Computed values

NpGaPbCl₆ (P-31c, #163) by r2SCAN+U => field gradient Vzz (Pb) 4.85 ×10²¹ V/m², field gradient's asymmetry (Pb) 0.00, field gradient Vzz (Ga) 0.48 ×10²¹ V/m², field gradient's asymmetry (Ga) 0.00, quadrupole coupling size (Ga) 1.98 MHz, highest NQR line (Ga) 0.988 MHz
AuAsTeO₆ (P-31c, #163) by r²SCAN => reflectance (450 nm) 11 %, reflectance (550 nm) 15 %, reflectance (633 nm) 14 %, reflectance (650 nm) 14 %
CoFeP₂O₈ (P1, #1) by HSE06 => calculated band gap 1.7 eV
Ni₂YbH₆ (P6/mmm, #191) by r²SCAN => plasma frequency 2.35 eV, rms Fermi velocity 1.69 ×10⁵ m/s, resistivity times mean free path 22.9 ×10⁻¹⁶ Ω m², lowest plasma frequency 2.27 eV, highest plasma frequency 2.48 eV, resistivity times mean free path along best axis 21.7 ×10⁻¹⁶ Ω m²
Ag₂SrSiSe₃S (P1, #1) by r2SCAN+rVV10 => elastic constant (C24) -3.6 GPa, elastic constant (C25) 2.2 GPa, elastic constant (C26) 7.6 GPa, elastic constant (C34) -2.6 GPa, elastic constant (C35) -2.5 GPa, elastic constant (C36) 7.1 GPa
Fe₂Ni₂Li₃O₈ (P-1, #2) by r2SCAN+U => effective density of valence states at 300 K 3.7e+19 per cm³, distance to the next valence band of its spin 0.13 eV, distance to the valence top of the other spin 0.85 eV
NiCdGe₂O₆ (C2/c, #15) by r2SCAN+U shifted to the HSE06 gap => refractive index at 589 nm (at 33° from c) 1.91, refractive index at 589 nm (along b) 1.93, refractive index at 589 nm (at 46° from a) 1.95
Sc2Mn5AlB2 (P4/mbm) by r²SCAN => mean Bader basin volume (Sc) 10.5 Å³, mean Bader basin volume (Mn) 14.4 Å³, mean Bader basin volume (Al) 14.4 Å³, mean Bader basin volume (B) 11.3 Å³
SnAg₂CaSe₄ (Imma, #74) by r²SCAN => absorption of a small sphere in water (400 to 700 nm) 10 μm²/μm³, absorption of a small sphere in water (700 to 1350 nm) 6.6 μm²/μm³
Co₄Cu₃YO₁₂ (Im-3, #204) by r2SCAN+U => volume 9 Å³/atom
Al₈NiHf₂ (P4/mmm, #123) by r²SCAN => reflectance (450 nm) 53 %, reflectance (550 nm) 51 %, reflectance (633 nm) 51 %, reflectance (650 nm) 51 %
CeK₂RbCl₆ (P2₁/c, #14) by r2SCAN+U => net magnetic moment 0.1 μB/atom
Ba₂NCl (R3m, #160) by r2SCAN+rVV10 => formation energy -1.7 eV/atom
CuPdIrMg₃Y₃ (P-6, #174) by r²SCAN => states at the Fermi level 0.73 per eV per atom
TlK₃Cs₂Br₆ (C2/m, #12) by HSE06 => calculated band gap 4.8 eV
CsSnMoF6 (Imma) by r2SCAN+U => net magnetic moment 0.0 μB/atom
AlCrB (Cmcm, #63) by r²SCAN => permittivity at 633 nm (ε1) 15, permittivity at 633 nm (ε2) 24
Li2FeCl4 (Cmmm) by r2SCAN+U => electron density of states mass 16 m_e, effective density of conduction states at 300 K 1.6e+21 per cm³, distance to the next conduction band of its spin 0.00 eV, hole mass 19 m_e, hole density of states mass 18 m_e, effective density of valence states at 300 K 1.9e+21 per cm³
Ir₆Y₂B (Fm-3m, #225), Mössbauer hyperfine parameters of 193Ir by r²SCAN => isomer shift against Ir metal (Ir) 0.24 mm/s
La2PdPt3Sb4 (P-4m2) by r²SCAN => reflectance (450 nm) 47 %, reflectance (550 nm) 52 %, reflectance (633 nm) 49 %, reflectance (650 nm) 48 %
Bi₃PdMg₆ (P2₁/m, #11) by r2SCAN+rVV10 => mean Bader basin volume (Mg) 8.7 Å³, mean Bader basin volume (Pd) 52.6 Å³, mean Bader basin volume (Bi) 50.7 Å³
Al₂Pd₂MgSc (P-3m1, #164) by r²SCAN => colour CIELAB (L*) 75, colour CIELAB (a*) 11, colour CIELAB (b*) 4, colour CIELAB (C*) 11
AlK₂RbAs₂ (Ibam, #72) by r2SCAN+rVV10 => calculated least direct gap 0.76 eV
Pd₂La₃B₂N₃ (I4/mmm, #139) by r²SCAN => field gradient Vzz (B) -2.22 ×10²¹ V/m², field gradient's asymmetry (B) 0.00, quadrupole coupling size (B) 2.18 MHz, highest NQR line (B) 1.09 MHz
Tb2S3 (Pnma) by r²SCAN => bulk over shear modulus 2.08, longitudinal sound speed 4.74 km/s, transverse sound speed 2.57 km/s, mean sound speed 2.86 km/s, Debye temperature 305 K, minimum lattice thermal conductivity 0.70 W/(m K)
GaZn₃GdBaO₇ (P6₃mc, #186) by r²SCAN => hole mass (in the ab plane) 1.8 m_e, hole mass (along c) 13 m_e
Ti₂Te₃S (Pm, #6) by r2SCAN+rVV10 => shear modulus 19.2 GPa, Young's modulus 47.2 GPa, Poisson ratio 0.23, density 5.48 g/cm³, hydrostatic bulk modulus 24.5 GPa, universal anisotropy index 2.4
La5Mg4Sn (P4/mmm) by r²SCAN => net magnetic moment 0.0 μB/atom
W2MoTe2S4 (P3m1) by r2SCAN+rVV10 => formation energy -0.6 eV/atom
Bi₂Ca₂KCs (P4mm, #99) by r2SCAN+rVV10 => electrons per atom (filled shells, Cs 5p) 6.0, band centre from the valence band top (filled shells, Cs 5p) -8.90 eV, electrons per atom (filled shells, K 3p) 6.0, band centre from the valence band top (filled shells, K 3p) -14.74 eV, electrons per atom (filled shells, Bi 6s) 1.8, band centre from the valence band top (filled shells, Bi 6s) -9.19 eV
Ti₆O (Cmmm, #65) by r²SCAN => mean interband ε2 from 800 to 2500 nm 35
K2EuIO6 (Fm-3m), 151Eu Mössbauer spectrum by r²SCAN => isomer shift against EuF3 (Eu) 1.4 mm/s